formula  space group  method  result
monoclinic SiTeS  P21/c  r2SCANh  volume 31.3 Å³ per atom
monoclinic Ba4Ir3C5  C2/m  r2SCAN, from the optical spectrum  plasma energy of the free electrons 2.19 eV